According to r2SCAN+rVV10, neutral V_Cu (next to 12 Cu) in CuPt [P4/mmm] (24-atom host supercell) has a D(E) averaged from about 0.4 eV below to about 0.4 eV above E_F of 0.749 states/eV per atom.